{"formula": "Cs2InBr5", "sg": "P4/mmm, #123", "xc": "DFT (LDA)", "second-order elastic constant C33 [GPa]": 51.53, "second-order elastic constant C44 [GPa]": 5.43, "polycrystalline Poisson's ratio ν (Hill average)": 0.305, "vL (polycrystal) [km/s]": 2.416, "transverse sound velocity vt of the polycrystalline aggregate [km/s]": 1.281, "Debye temperature derived from elastic moduli [K]": 127.6}
{"formula": "O", "sg": "P4_12_12, #92", "case": "at 6 GPa", "xc": "rVV10", "magnetic moment [μB per atom]": 1.0}
{"formula": "PbSnGePAs", "sg": "P1, #1", "xc": "SOGGA", "enthalpy of formation [eV per atom]": 0.1}
{"formula": "InPt5Pd2", "sg": "I4/mmm, #139", "xc": "PBEsol+DMFT", "maximum long-time d-shell magnetic moment in the paramagnetic phase [μB]": 0.053, "highest instantaneous on-site magnetic moment of the d electrons [μB]": 0.749, "QP mass enhancement": 1.026}
{"formula": "Zr5TaSiC3", "sg": "P3m1, #156", "xc": "DFT-PBEsol", "DOS within ~0.2 eV of EF [states/eV per atom]": 0.540}
{"formula": "BaSrAgBi", "sg": "F-43m", "xc": "DFT (r2SCAN)", "mean atomic volume [Å3/atom]": 35}
{"formula": "Zn2HgS2Te", "sg": "I-4m2, #119", "case": "at 1.5 GPa", "xc": "DFT-PBEsol", "electron effective mass m* [m₀]": 0.07}
{"formula": "ZrNb2MoSi4", "sg": "R-3m, #166", "xc": "DFT (r2SCAN)", "mean atomic volume [Å3/atom]": 17}
{"formula": "RbUO3Cl", "sg": "P2_1/m, #11", "case": "+2% uniaxial strain along [100]", "xc": "SOGGA11-X", "theoretical energy band gap [eV]": 6.2}
{"formula": "Cu3AgPb2Te6", "sg": "P1, #1", "case": "+3% uniaxial strain along [001]", "xc": "hybrid DFT (HSE06)", "DOS within ~0.4 eV of EF [states/eV per atom]": 0.207, "elastic strain energy [meV/atom]": 4.257, "stress along the uniaxial loading direction (positive for tension) [GPa]": 1.466}
{"formula": "Ba2HfSTe2Se", "sg": "Immm, #71", "case": "+0.8% biaxial strain in the (010) plane", "xc": "M11", "theoretical Eg^dir [eV]": 5.416}
{"formula": "Al3N2P", "sg": "Cmc2_1, #36", "xc": "HSE12s", "theoretical Eg^dir [eV]": 3.529}
{"formula": "PbBi2O6", "sg": "P-31m, #162", "case": "on the lattice of CaBi2O6", "xc": "LAK", "theoretical energy band gap [eV]": 0.5, "experiment": "unstrained PbBi2O6 (PbSb2O6 type, P-31m): optical gap 1.92 eV (diffuse reflectance)"}
{"formula": "CdScPdNi", "sg": "F-43m, #216", "xc": "DFT (LDA)", "mean atomic volume [Å3/atom]": 15}
{"formula": "Mg2Pb2SnSe5", "sg": "I4/mmm, #139", "case": "at 8 GPa", "xc": "MGGAC", "theoretical Eg^dir [eV]": 0.171}
{"formula": "Hf5S2Se4Te4", "sg": "P3m1", "xc": "rev-vdW-DF2", "DOS within ~0.4 eV of EF [states/eV per atom]": 0.254}